{"compound": "CoCuSn2", "space_group": "No. 187", "method": "LDA", "mean density of states in a window of roughly ±0.4 eV centred on E_F [states/eV per atom]": 0.751}
{"compound": "Mo2O2Br3Cl5", "space_group": "P1", "method": "r2SCAN+rVV10", "remark": "doubtful", "directionally averaged hole effective mass (harmonic mean) [mₑ]": 1.706}
{"compound": "BaO6Cl2", "space_group": "Fdd2", "system": "(010) surface, 13.3 Å film", "method": "HSE", "E_vac − E_CBM [eV]": 1.1}
{"compound": "KNa2YCl6", "space_group": "R3", "system": "neutral Cl vacancy (site 1 of 2), 30-atom cell", "method": "r²SCAN", "cell spin magnetic moment [μ_B]": 1, "largest on-site spin moment [μ_B]": 0.149}
{"compound": "ordered Mg0.4Cd0.6Te", "space_group": "No. 119", "system": "(100)-oriented surface, d_slab = 9.2 Å", "method": "GGA-PBEsol", "E_vac − E_CBM [eV]": 3.7}
{"compound": "CoIn2", "system": "(101) thin film, approx. thickness 8 Å, Fe instead of the outermost Co", "method": "r²SCAN", "remark": "doubtful: the cells may be in different spin or electronic states, so their differences needn't come from the stated change", "work function [eV]": 4.3}
{"compound": "MgCd3S4", "space_group": "P-4m2", "method": "HSE", "average volume per atom [Å³/atom]": 25}
{"compound": "Sn3Ge5Si4", "space_group": "No. 6", "method": "r²SCAN", "a-axis length [Å]": 7.119, "lattice constant b [Å]": 4.105, "length of lattice vector c [Å]": 10.10, "β angle of the conventional unit cell [°]": 90.07}
{"compound": "Ni", "space_group": "Fm-3m", "method": "GGA-PBEsol", "a-axis length [Å]": 3.461, "mass density [g/cm3]": 9.405, "mean nearest-neighbour (NN) spacing [Å]": 2.447, "smallest interatomic separation [Å]": 2.447, "experimental value": "a = 3.52 Å (cubic, 300 K), density = 8.9 g/cm³ (fibre)"}
{"compound": "YScInN3", "space_group": "No. 5", "system": "neutral In vacancy (site 2 of 2), 48-atom supercell, elemental reference states", "method": "r²SCAN", "formation enthalpy [eV]": 5.3}
{"compound": "Ti2PdSi2", "space_group": "P4/mbm", "method": "r²SCAN", "E_f [eV/atom]": -0.8}
{"compound": "Cd3S2Se", "space_group": "No. 186", "system": "(10-10)-oriented surface, d_slab = 7.3 Å", "method": "r²SCAN", "ionization energy [eV]": 6.0}